Calculated properties

Q: What does PBE give for LaScAl₂O₆ (P-3m1, #164)?
A: The directional harmonic mean hole mass ⟨1/m_h*⟩⁻¹ is 1.740 m_0.